Computed values

HSE06 hybrid DFT predicts that orthorhombic Fe<sub>2</sub>IrCu (Cmmm) has a computed band gap of 0.00 eV.
r2SCAN meta-GGA predicts that rhombohedral Sm<sub>6</sub>TcO<sub>12</sub> (R-3) has an electron band mass of 6.30 m_0.
r2SCAN+rVV10 predicts that rhombohedral Li<sub>2</sub>SrCaI<sub>6</sub> (R3) has a heat of formation of -1.66 eV per atom.
r2SCAN shifted to the HSE06 gap gives NaAgCu2F8 (I-4) a photon energy hν at the 10 per micron onset of direct absorption of 1.16 eV, a linear absorption coefficient (direct transitions, 589 nm) of 24 per μm and an ideal solar cell efficiency for a 0.5 μm thick absorber with direct absorption only of 33.5 %.
r2SCAN meta-GGA gives Np2AsON (P3m1) a perceptual lightness L* of 69, a CIELAB a* of 3, a b* (CIELAB color) of 6 and a C*<sub>ab</sub> of 7.
r2SCAN shifted to the HSE06 gap predicts that orthorhombic LiY<sub>4</sub>AgO<sub>8</sub> (Cmmm) has a refractive index n (λ → ∞) of 2.09, an ion-clamped dielectric constant of 4.38, an index of refraction n for 589 nm light of 2.17, a birefringence in the long-wavelength limit of 0.268, a Δn(589 nm) of 0.331 and an Abbe number of 18.
r2SCAN meta-GGA gives tetragonal MgIrIn<sub>4</sub> (I4/mcm) a C<sub>abs</sub>/V of a small sphere in water (400–700 nm) of 12 μm²/μm³ and a C<sub>abs</sub>/V of a small sphere in water (700–1350 nm) of 6.1 μm²/μm³.
r2SCAN+rVV10 predicts that AcNpN2I (P21/m) has an electron m* (∥ c) of 7.0 m_0 and an electron effective mass along b of 8.0 m_0.
r2SCAN meta-GGA gives Nb2VRh (Ama2) a reflectance at 450 nm of 63 %, a reflectance at 550 nm of 69 %, a reflectance at 633 nm of 68 % and a reflectance at 650 nm of 68 %.
r2SCAN meta-GGA gives orthorhombic Ni<sub>13</sub>Au<sub>3</sub> (Amm2) a saturation magnetic polarisation J<sub>s</sub> of 0.59 T and a P(E<sub>F</sub>) of -74 %.
r2SCAN meta-GGA gives Cs2Ce2O5 (C2/m) a cell volume per atom of 23.6 A^3/atom.
r2SCAN meta-GGA predicts that HfFe4In (F-43m) has a computed band gap of 0.00 eV.